{"formula": "Be3HgS3Se", "sg": "#156", "xc": "PET-OMat-S (machine-learned potential)", "formation energy [eV atom⁻¹]": -0.7}
{"formula": "PbSi3C2Ge2", "sg": "#156", "xc": "rev-vdW-DF2", "formation energy [eV atom⁻¹]": 0.2}
{"formula": "ZrHfSi2", "sg": "Pmmm", "xc": "DFT (LDA)", "formation energy [eV atom⁻¹]": -0.6}
{"formula": "YGaN2", "sg": "P-3m1", "xc": "PET-OMat-S (machine-learned potential)", "formation energy [eV atom⁻¹]": -0.8}
{"formula": "V3MnLi2O8", "sg": "#159", "xc": "PBE+U", "formation energy [eV atom⁻¹]": -2.4}
{"formula": "GeLaYO4", "sg": "I4mm", "xc": "DFT-PBE", "formation energy [eV atom⁻¹]": -2.6}
{"formula": "RhCo2Ni", "sg": "P3m1", "xc": "PET-OMat-S (machine-learned potential)", "formation energy [eV atom⁻¹]": 0.0}
{"formula": "Pd2CoFe3", "sg": "#156", "xc": "DFT-PBEsol", "remark": "doubtful", "formation energy [eV atom⁻¹]": 0.1}
{"formula": "WTiC", "sg": "#156", "xc": "optB88-vdW", "formation energy [eV atom⁻¹]": -0.5}
{"formula": "MnK2Ge2O6", "sg": "#20", "xc": "PBE+U", "formation energy [eV atom⁻¹]": -2.2}
{"formula": "Sn2GaHgO6", "sg": "#146", "xc": "DFT-PBE", "remark": "doubtful: it includes the strain energy of another functional's geometry", "formation energy [eV atom⁻¹]": -1.1}
{"formula": "Al2TeSe", "sg": "#160", "xc": "r²SCAN+D3(BJ)", "remark": "doubtful: it includes the strain energy of another functional's geometry", "formation energy [eV atom⁻¹]": -0.6}